DFT results

Formula  Symmetry  Case  Method  Result
cubic HfVF6  Fm-3m  Cl-on-F substitution, x_Cl = 4.17%  DFT-PBEsol  net spin moment of the cell 12 μB; largest spin moment on one atom 2.303 μB
MgRh2Al  P4/mmm  -  PET-OMAD-S (machine-learned potential)  volume 14 Å³ per atom
monoclinic Sn3GeS4Se4  P2/m  Te-on-S substitution (next to 3 Sn), site fraction 1/8  r2SCAN+D3(BJ)  lattice constant a 6.211 Å; lattice constant b 3.713 Å; lattice constant c 12.85 Å; mean distance from the doped site to its 3 nearest neighbours 2.869 Å; change in volume per atom 2.986 %
monoclinic LiScAs2O7  C2  N-on-O substitution (site 1 of 4), site fraction 1/21  r2SCAN+D3(BJ)-ATM  net spin moment of the cell 1 μB; largest spin moment on one atom 0.659 μB